Calculations on ScK₃Ge₂O₇ in P6₃/mmc with r²SCAN yield an electrons per atom (filled shells, K 3p) of 6.0, a band centre from the valence band top (filled shells, K 3p) of -11.94 eV, an electrons per atom (filled shells, Sc 3d) of 1.2, a band centre from the valence band top (filled shells, Sc 3d) of -2.52 eV, an electrons per atom (filled shells, Ge 4s) of 0.5 and a band centre from the valence band top (filled shells, Ge 4s) of -6.86 eV.

With r²SCAN, we obtain for TcTmF₇ in P2₁ a volume of 14 Å³/atom.

With r²SCAN+rVV10, we obtain for C₁₀H₇Br₃N₂O in P-1 a shear modulus of 6.0 GPa, a Young's modulus of 15.6 GPa, a Poisson ratio of 0.30, a density of 2.40 g/cm³, a hydrostatic bulk modulus of 12.9 GPa and a universal anisotropy index of 2.0.

Calculations on GaZnNi₆ in P4/mmm with r²SCAN yield a quadrupole coupling size (Ga) of 1.17 MHz and a highest NQR line (Ga) of 0.586 MHz.

Calculations on ZrCuS₃ in P2₁/m with r²SCAN yield a nearest neighbours (Cu–S) of 2.29 Å and a nearest neighbours (Zr–S) of 2.62 Å.

Calculations on LaPd4Sb2 in P42/mnm with r²SCAN yield a states at Fermi level with spin-orbit coupling of 0.51 per eV per atom.

Calculations on Ti₃SbS₈ in R-3m with r²SCAN+rVV10 yield an electrons per atom (filled shells, Ti 3d) of 2.6, an electrons per atom (filled shells, Sb 5s) of 1.6, a band centre from the Fermi level (filled shells, Sb 5s) of -9.90 eV, an electrons per atom (filled shells, Sb 5p) of 2.4, an electrons per atom (filled shells, S 3p) of 4.6 and a band centre from the Fermi level (filled shells, S 3p) of -3.06 eV.

Calculations on Ir₆NiCr in P4/mmm with r²SCAN yield a mean interband ε2 from 800 to 2500 nm of 67.

Calculations on MnCuTeO₆ in Pc with r²SCAN+U yield a sizes of spin moments (with spin-orbit coupling, Cu) of 0.77 μB, a sizes of spin moments (with spin-orbit coupling, Mn) of 2.67 μB and a net spin moment (with spin-orbit coupling) of 2.00 μB per formula unit.

With r²SCAN+rVV10, we obtain for Ag₃HBr₄ in P2₁ an electrons per atom (filled shells, Ag 4d) of 9.9, a band centre from the valence band top (filled shells, Ag 4d) of -2.74 eV, an electrons per atom (filled shells, H 1s) of 0.6, a band centre from the valence band top (filled shells, H 1s) of -6.27 eV, an electrons per atom (filled shells, Br 4p) of 5.5 and a band centre from the valence band top (filled shells, Br 4p) of -2.83 eV.

With r²SCAN, we obtain for Ca2Rh5B2Sb in P4/mbm a nearest neighbours (Rh–B) of 2.21 Å, a nearest neighbours (Rh–Sb) of 2.77 Å and a nearest neighbours (Ca–B) of 2.79 Å.

Calculations on Sn₂InRh₂NiLa₃ in Amm2 with r²SCAN yield an interband ε2 (0.5 eV) of 40, an interband ε2 (0.75 eV) of 30, an interband ε2 (1 eV) of 25, an interband ε2 (1.25 eV) of 24, an interband ε2 (1.5 eV) of 28 and an interband ε2 (2 eV) of 21.

Calculations on UNa₂F₆ in P321 with r²SCAN+U yield a bulk over shear modulus of 2.79, a longitudinal sound speed of 3.89 km/s, a transverse sound speed of 1.92 km/s, a mean sound speed of 2.15 km/s, a Debye temperature of 275 K and a minimum lattice thermal conductivity of 0.79 W/(m K).

Calculations on Pa₆C₅H in C2/m with r²SCAN yield an interband ε2 (0.5 eV) of 22, an interband ε2 (0.75 eV) of 9.6, an interband ε2 (1 eV) of 19, an interband ε2 (1.25 eV) of 20, an interband ε2 (1.5 eV) of 23 and an interband ε2 (2 eV) of 18.

With r²SCAN, we obtain for L21 SnFeCo₂ an interband ε2 (0.5 eV) of 2.7, an interband ε2 (0.75 eV) of 0.77, an interband ε2 (1 eV) of 0.37, an interband ε2 (1.25 eV) of 2.5, an interband ε2 (1.5 eV) of 34 and an interband ε2 (2 eV) of 27.

With r²SCAN+rVV10, we obtain for Hg₅Sb₂Br₅ in P-1 a plasma frequency of 3.12 eV, a rms Fermi velocity of 9.79 ×10⁵ m/s, a resistivity times mean free path of 50.0 ×10⁻¹⁶ Ω m², a lowest plasma frequency of 0.45 eV, a highest plasma frequency of 5.29 eV and a resistivity times mean free path along best axis of 17.4 ×10⁻¹⁶ Ω m².